compound, symmetry, system, theory, remark, result, lab value
monoclinic Ag2CdSiSe2Te2, C2, -, HSE06 hybrid DFT, -, theoretical smallest direct gap 1.281 eV, -
Hf3SnO8, I-42m, -, HSE06 hybrid DFT, without LO-TO splitting, highest phonon wavenumber at q = 0 (without LO–TO splitting) 738 cm⁻¹, -
ZnGe2, Fm-3m, -, PET-OMat-S (machine-learned potential), -, volume 20 A^3/atom, -
cubic Pd3In, Pm-3m, biaxially strained by -0.75% in the (111) plane, MACE-MPA-0 (machine-learned potential), -, frequency of the lowest Γ-point optical mode (negative values denote imaginary frequencies) 102.6 cm⁻¹, -
monoclinic Li3TaO4 (trilithium tantalate), C2/m, biaxially strained by -2% in the (001) plane, r2SCAN meta-GGA, -, frequency of the lowest Γ-point optical mode (negative values denote imaginary frequencies) 120.5 cm⁻¹; direction-averaged optical dielectric constant 3.756; zero-frequency electronic refractive index (directional average) 1.938, -
hexagonal HfNi6Ge, P-6m2, -, rev-vdW-DF2, -, volume 12 A^3/atom, -
Sr2PbSe3, P-3m1, -, DFT-LDA, -, theoretical band gap Eg 1.5 eV, -
cristobalite-type BAsO4, I-4, +2.4% biaxial strain in the (110) plane, PET-MAD-S 1.6 (machine-learned potential), -, frequency of the lowest Γ-point optical mode (negative values denote imaginary frequencies) 198.9 cm⁻¹; orientation-averaged phonon thermal conductivity at 300 K 41.08 W/mK; basal-plane (⊥ c) lattice thermal conductivity at T = 300 K 42.85 W/mK; κph ∥ c at 300 K 37.53 W/mK; average κL at 300 K (isotopically pure) 41.20 W/mK, -
Al2LaZn3, P6/mmm, -, HSE06 hybrid DFT, doubtful: it includes the strain energy of another functional's geometry, ΔEf -0.3 eV/atom, -
cubic Na3TeF, Pm-3m, uniaxial strain ε = +3.6% along [111], r2SCAN+D4, -, elastic strain energy 4.425 meV per atom; uniaxial stress σ (positive in tension) 1.921 GPa, -
tetragonal Sr2PtZn, P4/mmm, -, rSCAN, doubtful, Fermi-surface average of vF 5.699 10⁵ m/s, -
orthorhombic ordered Sn0.25Ge0.25Si0.5O2, Immm, -, B3LYP, -, theoretical band gap Eg 4.5 eV, -
cubic V2MoRe, F-43m, in the V2MoCr lattice, HSE06 hybrid DFT, -, D(E) averaged from about 0.2 eV below to about 0.2 eV above EF 0.341 states/eV per atom; Fermi-surface average of vF 7.939 10⁵ m/s, -
trigonal IrPtCu2Al4, P3m1, -, PET-OMat-S (machine-learned potential), without LO-TO splitting, highest phonon wavenumber at q = 0 (without LO–TO splitting) 367 cm⁻¹, -
rhombohedral ordered Sn0.4Si0.6, R-3m, -, HSE06 hybrid DFT, -, theoretical smallest direct gap 0.414 eV, -
triclinic Cu2SiSeS3, P1, -, PET-OMAD-S (machine-learned potential), -, volume 19 A^3/atom, -
10H-carborundum, P3m1, -, HSE06 hybrid DFT, -, theoretical band gap Eg 2.9 eV, "SiC (α, P63mc): band gap 3.02 eV (indirect)"
tetragonal Nb2Mo2VCr3C4, I4mm, -, HSE06 hybrid DFT, -, D(E) averaged from about 0.4 eV below to about 0.4 eV above EF 0.471 states/eV per atom; excess enthalpy over a mechanical mixture of P4mm NbMoCr2C2 and P4mm NbMoV2C2 -19.78 meV per atom, -
tetragonal LaYH4, P4/mmm, periodic 1/1 multilayer, DFT-LDA, -, volume 13 A^3/atom, -
trigonal ZnHfN2, P3m1, at p = 20 GPa, GLLB-SC, -, theoretical smallest direct gap 4.337 eV, -
orthorhombic Li5NBr2, Immm, -, GGA-PBEsol, -, frequency of the lowest Γ-point optical mode (negative values denote imaginary frequencies) 80.71 cm⁻¹; orientation-averaged phonon thermal conductivity at 300 K 2.307 W/mK; average κL at 300 K (isotopically pure) 2.325 W/mK, -
orthorhombic La2PdCuAl4, Amm2, -, r2SCAN meta-GGA, -, electron-phonon coupling strength λ 0.282; electronic mean free path at T = 300 K 7.586 nm, -
Pd6In3Hf2Ga, Cmmm, -, SOGGA11, -, volume 18 A^3/atom, -
cubic Ba2InPO6, Fm-3m, biaxially strained by +1.5% in the (001) plane, r2SCAN meta-GGA, -, frequency of the lowest Γ-point optical mode (negative values denote imaginary frequencies) 137.0 cm⁻¹, -
rhombohedral Na2NiO2, R-3m, -, HSE06 hybrid DFT, -, theoretical band gap Eg 0.0 eV, -
tetragonal NaCu2VSe4, P-42m, -, HSE06 hybrid DFT, without LO-TO splitting, highest phonon wavenumber at q = 0 (without LO–TO splitting) 367 cm⁻¹, -
monoclinic MgPt2Si2, C2/m, -, PET-OMAD-S (machine-learned potential), -, modulus of rigidity (Hill average) 47.69 GPa; E_VRH 128.1 GPa; Poisson's ratio (Voigt–Reuss–Hill average) 0.343; longitudinal wave speed cL in a polycrystal 4.563 km s⁻¹; transverse sound velocity vt of the polycrystalline aggregate 2.233 km s⁻¹; Debye characteristic temperature from elastic data 294.2 K, -
tetragonal LuTeCl, P4/nmm, -, GGA-PBEsol, -, ΔEf -1.7 eV/atom, -
trigonal Ba2CaSe3, P-3m1, -, GGA-PBEsol, -, static dielectric constant 13, -
tetragonal Mn2CdGe, I4mm, -, GGA-PBEsol, -, stiffness matrix element C13 94.60 GPa; stiffness matrix element C33 230.3 GPa; stiffness matrix element C44 44.68 GPa; Poisson's ratio (Voigt–Reuss–Hill average) 0.315; longitudinal wave speed cL in a polycrystal 5.096 km s⁻¹; transverse sound velocity vt of the polycrystalline aggregate 2.651 km s⁻¹, -
rhombohedral SiSbSe3, R-3, -, r2SCAN+D3(BJ), without LO-TO splitting, highest phonon wavenumber at q = 0 (without LO–TO splitting) 545 cm⁻¹, -
tetragonal RhAg2Zn4, I4/mmm, -, PET-OMat-S (machine-learned potential), -, volume 17 A^3/atom, -